According to PBEsol ΔSCF on r2SCAN+rVV10 geometries, a C atom (in C9H17N2O3Zr; bonded to 2 H, N and O) of the adsorbed product of the step O-Zr(C5H5)(NMe2)2* + O3 → O-Zr(C5H5)(NMe2)(NMeCH2-OOOH)* (earlier: ZrCp(NMe2)3 binds at O-H and loses NMe2 as HNMe2) on α-cristobalite SiO2(101) with 4.9 single silanols per nm² (coverage 0.61 per nm²) (remark: its lab check passed, but had no case like this; the product may have lower forms) has a BE(C 1s) relative to E$_{vac}$ of the surface prior to adsorption (single-line experimental calibration) of 292.53 eV.